| Crystal | Symmetry | System | Theory | Remark | Result |
|---|---|---|---|---|---|
| the gas-phase reaction AlEt3(PMe3) → AlEt3 + PMe3 | - | - | a collision-limit estimate on ωB97M(2)//PBE0-D3(BJ) | not checked against measurements | log10 of an upper bound on the high-pressure rate constant in s⁻¹ (200 °C) 8.7; log10 of an upper bound on the high-pressure rate constant in s⁻¹ (300 °C) 10.5; log10 of an upper bound on the high-pressure rate constant in s⁻¹ (400 °C) 11.7 |
| dissociation of adsorbed AlH(CH3)2 into adsorbed Al(CH3)2 and H on the Al/Co-terminated CoAl(110) surface | - | - | RPBE//rev-vdW-DF2 | this method puts whole depositions too far uphill | reaction energy (each species adsorbed separately) -0.04 eV |
| Cs4Au7Sn2 | #166 | r2SCAN structure | PBEsol + Boltzmann transport with a constant mean free path | not checked against measurements | transverse orbital magnetoresistance Δρ/ρ (averaged over three axes, with field times mean free path at 100 T nm) 1.6 %; transverse orbital magnetoresistance Δρ/ρ (averaged over three axes, with field times mean free path at 1000 T nm) 38 %; longitudinal orbital magnetoresistance Δρ/ρ (averaged over three axes, with field times mean free path at 100 T nm) 1.2 %; longitudinal orbital magnetoresistance Δρ/ρ (averaged over three axes, with field times mean free path at 1000 T nm) 32 % |
| SiO2(101) surface (α-cristobalite) bearing 4.9 OH/nm² as single silanols | - | reaction O-H* + VOCl3 → O-VOCl2* + HCl (first ligand exchange), 1.63 nm² cell | r2SCAN+rVV10 | this method missed its lab check on barriers | activation barrier (from the adsorbed state) 0.58 eV; transition-state energy (relative to the separated reactants) 0.05 eV; reverse barrier (from the adsorbed products) 0.57 eV; overall barrier (largest rise from any state to a later one, desorption included) 0.58 eV |
| Al | #225 | defect pair of interstitial hydrogen and off-center fluorine substituting for aluminum, 108-site supercell, 2.19 Å apart, sharing 2 host neighbours, F beside 3 Al, H beside 4 Al | r2SCAN | - | change in the relaxation volume on pairing -0.4 Å³; largest displacement of a host atom 0.20 Å; Bader charge of F -1.03 e; shortest F-Al distance 1.95 Å; displacement of F off the lattice site 1.55 Å; Bader charge of H -1.11 e |
| the gas-phase reaction La(Me-amd)3 → La(Me-amd)2 + Me-amd | - | Me-amd: N,N'-dimethylacetamidinato | ωB97M-V//PBE0-D3(BJ) | not checked against measurements | bond dissociation enthalpy at 298 K 456.3 kJ/mol; Gibbs energy of reaction at 298 K and 1 bar 406 kJ/mol; Gibbs energy of reaction at 500 K and 1 bar 368 kJ/mol; Gibbs energy of reaction at 700 K and 1 bar 331 kJ/mol |
| wurtzite ZnO | - | C_O, charge 0, Cs symmetry, local vibrational mode: the only one | HSE06 at r2SCAN's lattice | its lab check passed, but had no case like this; may lie within the host's longitudinal optical band | harmonic wavenumber (72-site cell, one k-point) 589 cm-1 |
| wurtzite-type AlN with gallium substituted on 50% of the cation sites | - | stress-free, one quasi-random Al24Ga24N48 cell | r2SCAN | - | static permittivity perpendicular to c (at fixed strain) 8.65; static permittivity along c (at fixed strain) 9.78 |